Crystal  System  Functional  Remark  Result
the gas-phase dissociative electron attachment e⁻ + SnCl4(thf) → SnCl3(thf)⁻ (as loosely held pieces) + Cl  thf: tetrahydrofuran  PBE0-D3(BJ)//ωB97X-D3(BJ)  not checked against measurements  minimum energy thermochemically required for the reaction at 0 K -0.36 eV
gas-phase reaction Ti(NEt2)(OMe)3 → TiH(OMe)3 + EtN=CHMe  -  ωB97M(2)//PBE0-D3(BJ)  not checked against measurements  Δ‡H at 298 K (one step) 172.5 kJ mol⁻¹
elementary step CH$_{3}$C* + * → CH$_{2}$C* + H* on tetragonal WSi$_{2}$(112) with Si termination  -  RPBE//rev-vdW-DF2  not checked against measurements; the surface itself rearranges  energy of reaction with all species adsorbed separately 0.26 eV
gas-phase dissociative electron attachment e⁻ + Zr(OEt)4 → Zr(OEt)3 + OEt⁻  -  B2GP-PLYP-D3(BJ)//ωB97X-D3(BJ)  not checked against measurements  minimum energy thermochemically required for the reaction at 0 K 3.32 eV
added Ru atom in a-Ni$_{55}$W$_{45}$  initially placed in the largest voids and relaxed, averaged over sites  RPBE on r2SCAN geometries  the same calculation in r2SCAN missed its lab check; a learned potential made the glass; single hops understate the barrier to diffusion  minimum single-hop barrier 2.24 eV
bare Ir(111)  N atom (bonded to N and C, and to Ir of the surface) of intact adsorbed benzotriazole, coverage 0.98 per nm²  r2SCAN ΔSCF on r2SCAN+rVV10 geometries  its lab check passed, but had no case like this  N 1s core-level binding energy relative to E$_{F}$ (calibrated against one experimental peak) 398.68 eV
Al(CH$_{3}$)$_{3}$(a) + MoOF$_{4}$(a) → Al(CH$_{3}$)$_{3}$F(a) + MoOF$_{3}$(a) on a Mo(110) surface  -  harmonic transition-state theory on RPBE//rev-vdW-DF2  the barrier may be too low, as DFT didn't follow the whole path  log₁₀(k$_{1}$/s⁻¹), forward step, per site with θ = 1 for each adsorbed reactant, T = 200 °C 8.8; log₁₀(k$_{1}$/s⁻¹), forward step, per site with θ = 1 for each adsorbed reactant, T = 300 °C 9.6; log₁₀(k$_{1}$/s⁻¹), forward step, per site with θ = 1 for each adsorbed reactant, T = 400 °C 10.2; log10 of the reverse reaction rate per site in s⁻¹ at unit coverages and 300 °C 1.6
formation of [Cu(C$_{6}$H$_{15}$NO$_{3}$)(H$_{2}$O)]⁺ from [Cu(H$_{2}$O)$_{4}$]⁺ and C$_{6}$H$_{15}$NO$_{3}$ in water with loss of 3 H$_{2}$O  ligand, in any protonation state: triethanolamine  r2SCAN-D4/SMD//B3LYP-D4 with no outer waters  the same calculation in ωB97M-V/SMD missed its lab check; the method's mean absolute error on like measurements is 8.8 log units  log stability constant (log₁₀ K) at 25 °C 8.6
the reaction Al(CH3)3F* + TiF3* → Al(CH3)2F* + Ti(CH3)F3* on Al-terminated γ-TiAl(110)  -  optB88-vdW//rev-vdW-DF2  this method puts whole depositions too far uphill  energy of reaction with all species adsorbed separately -0.91 eV
substitutional N on the O site in amorphous In-Ga-O (In:Ga = 1:2)  averaged over 3 sites with the defect anion coordinated by 1 In and 3 Ga, E$_{F}$ at the CBM, referenced to ½N$_{2}$ and ½O$_{2}$  HSE  a learned potential made the glass; not checked against measurements, and a related check on crystals missed  formation energy in charge state -1 3.49 eV
the reaction CH3CH* → CH3* + CH* on Si-terminated C49-TiSi2(021) (axes a < c < b)  -  optB88-vdW//rev-vdW-DF2  not checked against measurements  energy of reaction with all species adsorbed separately -0.81 eV
monoclinic HfO$_{2}$($\bar{1}$11) hydroxylated to 2.3 bridged and 2.3 terminal OH groups/nm²  Hf atom (in C7H11HfN; bonded to N and 5 C, and to 4 O of the surface) of the adsorbed product of the step O-H* + O-Hf(C5H5)(NMe2)2* → (O)2Hf(C5H5)(NMe2)* + HNMe2 (earlier: HfCp(NMe2)3 binds at O-H and loses NMe2 as HNMe2), coverage 0.76 × 10¹⁴ cm⁻²  r2SCAN ΔSCF on r2SCAN+rVV10 geometries  its lab check passed, but had no case like this; its calibration, in a metal, may not carry over; the product may have lower forms; less sure for a transition metal in a compound  BE(Hf 4f7/2) relative to E$_{vac}$ of the surface prior to adsorption (single-line experimental calibration) 20.84 eV